Computed values

| compound | symmetry | case | theory | remark | result |
|---|---|---|---|---|---|
| monoclinic Sn4AsSeS2 | P2/m | I replacing S (I(S)) (site 1 of 2), 1 in 8 | r2SCAN | - | mean distance between the dopant and its 6 nearest neighbours 3.177 Å |
| tetragonal ScPd4CuGa2 | P4/mmm | neutral Pd antisite on the Sc site (Pd(Sc)), 32-atom cell | r2SCAN | - | avg. 1NN radial relaxation around the defect (+ outward, − inward) 0.038 Å; largest host-atom relaxation distance 0.099 Å |
| CaRhSb2 | P4/nmm | - | WC | - | computed band gap Eg 0.00 eV |
| orthorhombic YRh2Ga2 | Cmme | Sn replacing Ga (Sn(Ga)) (4-fold site), 1 in 12 | MS0 | doubtful: it includes the strain energy of another functional's geometry | substitution energy E_sub 0.32 eV |
| tetragonal MgAu5Cu4(110) surface | P4/mmm | 9.0 Å film | r²SCAN+SOC | doubtful: it includes the strain energy of another functional's geometry | surface energy per unit area 1.05 J/m^2 |
| orthorhombic gallium orthotantalate(010) surface | Pnc2 | 11.6 Å film | HSE06 | - | ionization potential 9.02 eV |
| Pt | Fm-3m | Nb substituting for Pt, 12.5% Nb | WC | - | electronic density of states near the Fermi level (within about 0.4 eV) 0.996 states/eV per atom |
| monoclinic Y4PdNi | C2/c | - | r²SCAN+rVV10 | - | computed band gap Eg 0.00 eV |